Calculations on In2Au2MgCa [P-3m1, No. 164] with AM05 yield a calculated band gap Eg of 0.00 eV.
With TASK, we obtain for Zn2Sn2S3Se [P3m1, No. 156] a mh* (harmonic average over directions) of 0.424 m0.
Calculations on GaAg3Sr [I4mm, No. 107] with r2SCAN+SOC yield a density of electronic states g(E) within roughly 0.2 eV on either side of the Fermi level of 0.446 states/eV per atom.
Calculations on Mo5GeSi4 [P4/mmm, No. 123] with HSE06 (remark: doubtful: it includes the strain energy of another functional's geometry) yield a formation energy from the elements of 0.03 eV/atom.
With r2SCAN, we obtain for Ba2ZnWO6 [Fm-3m] a frequency of the lowest Γ-point optical mode (negative values denote imaginary frequencies) of 120.3 cm^-1.
Calculations on Pt3BaB2 [P6/mmm, No. 191] with LDA yield a density of electronic states g(E) within roughly 0.2 eV on either side of the Fermi level of 0.462 states/eV per atom.
With PBEsol, we obtain for SnSe2O6 [P21/c, No. 14] ((100) plane strained biaxially by +2.4%) (remark: without LO-TO splitting) a highest phonon wavenumber at q = 0 (without LO–TO splitting) of 844 cm^-1.
Calculations on BiNaK2 [F-43m, No. 216] with WC yield a V/N of 34.5 Å³ per atom.